Simulation summary

According to r2SCAN+rVV10 with HSE06 band edges, an orthorhombic SiSe2 (010)/tetragonal Ba2ZrO4 (001) stack has a valence-band offset (film minus the substrate) of -0.978 eV and a conduction-band offset (film minus the substrate) of -2.93 eV.

According to r2SCAN+rVV10 with HSE06 band edges, P4/nmm ThOS(001) on P4/nmm LaOCl(001) has a valence-band offset (film minus the substrate) of 1.36 eV and a conduction-band offset (film minus the substrate) of -2.40 eV.

According to r2SCAN+rVV10 with HSE06 band edges, a trigonal Sm2O2S (0001)/rhombohedral Ba3Nb2O8 (0001) stack (remark: 4f levels left out) has a valence-band offset (film minus the substrate) of 1.91 eV and a conduction-band offset (film minus the substrate) of -0.351 eV.

According to r2SCAN+rVV10 with HSE06 band edges, a cubic RbF (100)/monoclinic InGa3N4 (010) [wurtzite (11-20)] stack has a valence-band offset (film minus the substrate) of -5.00 eV and a conduction-band offset (film minus the substrate) of 0.552 eV.

According to r2SCAN+rVV10 with HSE06 band edges, a cubic ZnSe2 (100)/cubic PbTiO3 (100) stack has a valence-band offset (film minus the substrate) of 0.837 eV and a conduction-band offset (film minus the substrate) of -0.217 eV.

According to r2SCAN+rVV10 with HSE06 band edges, a tetragonal CdGeAs2 (110)/orthorhombic GeS (100) stack has a valence-band offset (film minus the substrate) of 0.0548 eV and a conduction-band offset (film minus the substrate) of -1.18 eV.

According to r2SCAN+rVV10 with HSE06 band edges, F-43m BAs(110) on Pna21 BeSiN2(010) has a valence-band offset (film minus the substrate) of 2.92 eV and a conduction-band offset (film minus the substrate) of -1.83 eV.

At the r2SCAN+rVV10 with HSE06 band edges level, a tetragonal TeO2 (101)/rhombohedral KPrTe2 (10-14) stack (remark: 4f levels left out) shows a valence-band offset (film minus the substrate) of -2.36 eV and a conduction-band offset (film minus the substrate) of 0.162 eV.